Calculated properties

formula, system, theory, remark, result
Ru(0001) (clean surface), "tricarbonyl(1,3-cyclohexadiene)ruthenium adsorbed on a full inhibitor layer of butanal (bound by butanal → C4H7O* + ½ H2; 3.8 per nm²), 1.57 nm² surface unit cell", r2SCAN+rVV10, not checked against measurements, E_ads of the molecule (negative = bound) -0.76 eV
a-TiO2 with a surface OH coverage of 4.1 per nm², "reaction [C4H9S]* + Ti(NMe2)4 → NMe2* + [C4H9S]Ti(NMe2)3 (Ti(NMe2)4 = tetrakis(dimethylamido)titanium) at a full inhibitor layer of butanethiol (bound by BuSH + OH* → C4H9S* + H2O; 2.7 per nm²), surface cell area 1.46 nm², p = 10 Pa", transition-state theory on r2SCAN+rVV10, not checked against measurements; in the adsorbed product the ligand only bridges to the surface; no saddle was found; one patch of a glass that a learned potential made; the products lie above the transition state; with estimated vibrations, "log10 of the net rate per site in s⁻¹ at 150 °C, ignoring competing reactions 1.1; log10 of the net rate per site in s⁻¹ at 250 °C, ignoring competing reactions 1.6; log10 of the net rate per site in s⁻¹ at 350 °C, ignoring competing reactions 1.9"